First-principles data

Crystal, Space group, Case, Functional, Remark, Theoretical energy gap [eV], experiment
Al₃Se₂S, Immm, -, DFT (PBEsol), -, 0.0, -
Sc₆As₄TeS, C2/m, +1% uniaxial deformation along [001], HSE06 hybrid DFT, -, 0.0, -
Mo2CrS2Se4, P3m1, -, rVV10, not the ground state; doubtful, 0.0, -
TmZnSn, P63/mmc, -, HSE06 hybrid DFT, -, 0.0, -
RbAgCdS₂, P2/c, -, r2SCANh, -, 2.8, -
LaCoGa₆, P4/mmm, -, r2SCAN meta-GGA, -, 0.0, -
C10H6Ga2F4N4, C2/m, -, HSE06+D3(BJ), -, 5.0, -
HfZr6In, Cmmm, P4/mmm order, r2SCAN+SOC, -, 0.0, -
Zn₂Al₃, P-3m1, constrained to the Au₂Al₃ lattice, HSE06 hybrid DFT, -, 0.0, -
Sn₇Ge₄Pb, P3m1, -, OFR2, -, 0.0, -
Li₃CrO₈, I-42m, -, PBEsol+DMFT, -, 1.4, -
Sr2CuO2I, R-3m, -1.6% biaxial strain in the (0001) plane, GW (G0W0 from r2SCAN), -, 3.8, -
Al8N2AsP3Sb2, C2, -, r2SCANh, -, 1.6, -
MnBPb, P2₁/m, up-down-up-down spin configuration, HSE12s, -, 0.0, -
InSbSe₄, C2/m, constrained to the RhSbSe₄ lattice, HSEsol, -, 0.0, -
BaTiO₃, Amm2, [001]–[010] shear strain: +1.8%, HSE06 hybrid DFT, -, 3.8, "BaTiO3 (perovskite): band gap = 3.2 eV (approximate, undoped)"